DFT results

formula; space group; functional; result; experiment
NiPdGe; P-62m; DFT (r2SCAN); "mass density 9.84 g/cc; formation energy with respect to competing phases 42 meV atom⁻¹; E_coh 4.61 eV/atom; density of states at the Fermi level 0.26 per eV per atom"; NiPdGe (PbFCl type, P4/nmm): density 9.74 g/cm³ (X-ray density, X-ray diffraction)
LiMn6Sn6; No. 191; DFT (r2SCAN); "mass density 7.00 g/cc; formation energy with respect to competing phases 17 meV atom⁻¹; E_coh 3.20 eV/atom; density of states at the Fermi level 0.42 per eV per atom"; -
SeBr2; No. 34; r²SCAN+D4; "mass density 4.23 g/cc; formation energy with respect to competing phases 90 meV atom⁻¹"; -
La2NiSb; No. 62; r²SCAN+rVV10; "mass density 6.90 g/cc; E_coh 4.95 eV/atom"; -
Tl3Ni2MnCl9; No. 160; r²SCAN+U+rVV10; "mass density 5.15 g/cc; formation energy with respect to competing phases 10 meV atom⁻¹"; -
LuY2Fe3Al3; No. 166; DFT (r2SCAN); "mass density 6.12 g/cc; formation energy with respect to competing phases 45 meV atom⁻¹; E_coh 4.44 eV/atom; density of states at the Fermi level 0.54 per eV per atom"; -
Na2MnCl6; No. 136; DFT (PBE); "mass density 2.25 g/cc; formation energy with respect to competing phases 16 meV atom⁻¹; E_coh 2.92 eV/atom"; -
K2MnSe2; No. 72; r²SCAN+rVV10; "mass density 3.30 g/cc; formation energy with respect to competing phases -37 meV atom⁻¹; E_coh 3.43 eV/atom"; -
Na3Al5O9; No. 164; DFT (r2SCAN); "mass density 3.32 g/cc; formation energy with respect to competing phases 102 meV atom⁻¹; E_coh 5.61 eV/atom"; -
Mn(PF6)F; No. 74; r²SCAN+U; "mass density 2.90 g/cc; formation energy with respect to competing phases 14 meV atom⁻¹"; -
FeNbO4; No. 12; r²SCAN+U; "mass density 4.60 g/cc; formation energy with respect to competing phases -17 meV atom⁻¹"; -
ThMn2Si2; I4/mmm; r²SCAN+rVV10; "mass density 7.57 g/cc; formation energy with respect to competing phases -106 meV atom⁻¹; E_coh 5.23 eV/atom; density of states at the Fermi level 0.37 per eV per atom"; -